crystal, space group, case, theory, remark, result
YGe3, Cmcm, at 2 GPa, GGA-PBEsol, -, DOS near EF (about ±0.2 eV) 0.310 states/eV per atom; shear modulus (VRH average) 61.00 GPa; E_Hill 149.8 GPa; Voigt-Reuss-Hill Poisson ratio ν_VRH 0.228; longitudinal acoustic velocity (polycrystalline average) 5.154 km/s; transverse acoustic velocity vT in polycrystalline form 3.060 km/s
La₃Mg₄Lu, P4/mmm, "biaxial ε∥ = +2.25%, (001) plane", SCAN+rVV10, -, DOS near EF (about ±0.2 eV) 1.102 states/eV per atom
ZrTe₂, P6₃mc, +1.2% strain applied along the [112̄0] axis, rev-vdW-DF2, -, DOS near EF (about ±0.2 eV) 0.341 states/eV per atom; energy relative to the unstrained structure 0.787 meV atom⁻¹; uniaxial stress σ (positive in tension) 0.690 GPa
HfAgF₆, R3̄, -, TASK, "doubtful: a missing or small moment may come from starting with too little spin, or none", DOS near EF (about ±0.2 eV) 0.994 states/eV per atom
HfMnC, P6̄2m, "biaxial ε∥ = -2.4%, (0001) plane", r²SCAN, -, DOS near EF (about ±0.2 eV) 0.559 states/eV per atom; energy relative to the unstrained structure 26.12 meV atom⁻¹; average in-plane stress (σxx + σyy)/2 (tensile > 0) -15.84 GPa
Co₅Pd₄Ni, P3m1, -1% strain applied along the [11̄00] axis, r²SCAN, -, DOS near EF (about ±0.2 eV) 0.843 states/eV per atom; spin polarization near EF -68.16 %; maximum local spin moment 2.112 μ_B
TiPtSn, P6₃/mmc, -, GGA-PBEsol, -, DOS near EF (about ±0.2 eV) 0.840 states/eV per atom
SmSnO, P4/nmm, same cell size and shape as LuSnO, GGA-PBEsol, -, DOS near EF (about ±0.2 eV) 2.506 states/eV per atom; spin polarization near EF 86.44 %; shear modulus (VRH average) 37.04 GPa; E_Hill 98.55 GPa; single-crystal elastic constant C11 131.6 GPa; single-crystal elastic constant C12 85.64 GPa
Ta₃Pd, Pm3̄n, -, r2SCAN+rVV10, -, DOS near EF (about ±0.2 eV) 0.991 states/eV per atom
TiRhCu₂, I4/mmm, -1.5% strain applied along the [100] axis, LDA (VWN), -, DOS near EF (about ±0.2 eV) 0.411 states/eV per atom; Fermi velocity averaged over the Fermi surface 3.832 10⁵ m/s
Co7Sn, Fm-3m, -, GGA-PBEsol, -, DOS near EF (about ±0.2 eV) 1.343 states/eV per atom; spin polarization near EF -70.70 %; maximum local spin moment 1.797 μ_B
SrRh₂SiGe, I4mm, -, GGA-PBEsol, -, DOS near EF (about ±0.2 eV) 0.314 states/eV per atom
TaMoNiAl, F4̄3m, +0.75% strain applied along the [001] axis, SOGGA, -, DOS near EF (about ±0.2 eV) 0.504 states/eV per atom; Fermi velocity averaged over the Fermi surface 2.377 10⁵ m/s; energy relative to the unstrained structure 0.431 meV atom⁻¹; uniaxial stress σ (positive in tension) 1.342 GPa
SnC, P21/m, at 2.5 GPa, DFT-LDA, -, DOS near EF (about ±0.2 eV) 0.304 states/eV per atom
CoNi2AuIn2, P-4m2, -, r²SCAN, not the ground state, DOS near EF (about ±0.2 eV) 0.601 states/eV per atom; spin polarization near EF -22.68 %; maximum local spin moment 1.884 μ_B
SiC, P4̄m2, "biaxial ε∥ = -0.5%, (001) plane", HSE, -, DOS near EF (about ±0.2 eV) 0.166 states/eV per atom